HSE06 gives a boron-on-sulfur substitution in 2H-WS2 in P63/mmc (Δμi = 0 for all elements, relative to the elemental phases) (remark: not converged with the cell's size; not checked against measurements) an E_f(q = 0, EF = E_VBM) of 4.16 eV.
HSE06 predicts that interstitial Co in α-AlF3 in R-3c (with the pure elements as reservoirs) (remark: a lower state may be missing; the guest may have taken a host atom's site; a hybrid suits this metal reservoir poorly; not checked against measurements) has an E_f(q = +3, EF = E_VBM) of -8.94 eV.
r2SCAN with HSE06 band edges gives a silicon-on-oxygen substitution in orthorhombic ZrO2 (zirconium oxide) in Pca21 (4a Wyckoff site, 3 Zr + 1 O neighbours at a mean 2.23 Å, growth conditions most favourable to the defect, Δμ_Si = -0.07 eV, Δμ_O = -4.64 eV) (remark: not checked against measurements) an E_f(q = -2, EF = E_VBM) of 14.34 eV.
HSE06 gives interstitial As in tetragonal PbTiO3 in P4mm (with the pure elements as reservoirs) (remark: a lower state may be missing; an unsure finite-size correction; not checked against measurements) an E_f(q = +5, EF = E_VBM) of -3.38 eV.
r2SCAN with HSE06 band edges predicts that a boron-on-zirconium substitution in triclinic ordered Hf0.5Zr0.5O2 in P-1 (chemically ordered alloy, μ − μ_element = 0 eV for B and 0 eV for Zr) (remark: not checked against measurements) has an E_f(q = +3, EF = E_VBM) of 4.85 eV, an E_f(q = +2, EF = E_VBM) of 5.86 eV, an E_f(q = +1, EF = E_VBM) of 6.91 eV, an E_f(q = -1, EF = E_VBM) of 8.28 eV and an E_form (EF at midgap) of 5.59 eV.
r2SCAN with HSE06 band edges gives a boron-on-oxygen substitution in alpha-quartz GeO2 (at the chemical-potential limit giving the lowest formation energy, Δμ(B) = -2.39 eV, Δμ(O) = -2.64 eV (elemental references)) (remark: an unsure finite-size correction; not checked against measurements) an E_f(q = +3, EF = E_VBM) of -5.05 eV.
r2SCAN+rVV10 with HSE06 band edges + a hydrogenic model with r2SCAN's band mass predicts that a fluorine-on-sulfur substitution in 1T-HfS2 in P-3m1 (at the chemical-potential limit giving the lowest formation energy, Δμ(F) = -4.73 eV, Δμ(S) = -1.85 eV (elemental references)) (remark: not checked against measurements) has an E_f(q = 0, EF = E_VBM) of 1.21 eV.
r2SCAN with HSE06 band edges predicts that interstitial W in Pb2ZrTiO6 in R3m (in the growth that favours it most, with chemical potentials relative to the elements of -2.56 eV for W) (remark: a lower state may be missing; not checked against measurements) has an E_f(q = +5, EF = E_VBM) of -5.10 eV, an E_f(q = +4, EF = E_VBM) of -3.11 eV, an E_f(q = +3, EF = E_VBM) of -0.75 eV, an E_f(q = +2, EF = E_VBM) of 1.80 eV, an E_f(q = +1, EF = E_VBM) of 4.51 eV and an E_f(q = 0, EF = E_VBM) of 7.45 eV.
HSE06 gives a strontium-on-silicon substitution in 4H-SiC in P63mc (substitutional 2a site bonded to 4 C, mean bond length at the site 1.88 Å, atoms exchanged with the pure elemental phases) (remark: not checked against measurements) an E_f(q = -2, EF = E_VBM) of 10.84 eV.
r2SCAN+rVV10 with HSE06 band edges predicts that a boron-on-antimony substitution in AlSb (aluminum antimonide) (at the chemical-potential limit giving the lowest formation energy, Δμ(B) = -0.1 eV, Δμ(Sb) = -0.48 eV (elemental references)) (remark: not checked against measurements) has an E_f(q = -2, EF = E_VBM) of 3.48 eV and an E_form (EF at midgap) of 1.72 eV.
r2SCAN with HSE06 band edges gives an aluminum-on-dysprosium substitution in cubic Dy2O3 (dysprosium oxide) in Ia-3 (Wyckoff 8a site with 6 O neighbours, mean distance 2.28 Å, under the most favourable growth conditions, Δμ_Al = -6.92 eV and Δμ_Dy = -7.83 eV relative to the elemental phases) (remark: the guest's 4f shell is frozen; not checked against measurements) an E_f(q = +3, EF = E_VBM) of -0.03 eV, an E_f(q = +2, EF = E_VBM) of 0.41 eV, an E_f(q = 0, EF = E_VBM) of 1.78 eV, an E_f(q = -2, EF = E_VBM) of 12.89 eV and an E_form (EF at midgap) of 1.78 eV.
r2SCAN with HSE06 band edges gives magnesium at an interstitial site in LiNbO3-type LiTaO3 (dopant-favourable growth limit, μ_Mg − μ_Mg(elemental) = -1.58 eV) (remark: a lower state may be missing; the guest may have taken a host atom's site; not checked against measurements) an E_f(q = +2, EF = E_VBM) of -7.70 eV and an E_form (EF at midgap) of -2.27 eV.
r2SCAN with HSE06 band edges + a polaron self-interaction correction gives Ti on B's site in zinc-blende BP in F-43m (in the growth that favours it most, with chemical potentials relative to the elements of -2.24 eV for Ti and -0.56 eV for B) (remark: not converged with the cell's size; not checked against measurements) an E_f(q = 0, EF = E_VBM) of 5.70 eV.
r2SCAN with HSE06 band edges gives a lithium-on-gallium substitution in CuAu-ordered Ga0.5Al0.5As in P-4m2 (ordered alloy, under the most favorable growth conditions for the defect, Δμ_Li = -1.15 eV and Δμ_Ga = -0.89 eV relative to the elemental phases) (remark: not checked against measurements) an E_f(q = -1, EF = E_VBM) of 2.48 eV, an E_f(q = -2, EF = E_VBM) of 2.88 eV and an E_form (EF at midgap) of 1.03 eV.
r2SCAN with HSE06 band edges + a polaron self-interaction correction gives interstitial Zn in rutile TiO2 in P42/mnm (in the growth that favours it most, with chemical potentials relative to the elements of 0 eV for Zn) (remark: a lower state may be missing; not checked against measurements) an E_f(q = +1, EF = E_VBM) of -0.99 eV.
r2SCAN+rVV10 with HSE06 band edges gives Zr on Cd's site in wurtzite CdSe in P63mc (in the growth that favours it most, with chemical potentials relative to the elements of -1.84 eV for Zr and 0 eV for Cd) (remark: not checked against measurements) an E_f(q = +2, EF = E_VBM) of -1.25 eV and an E_form (EF at midgap) of 0.33 eV.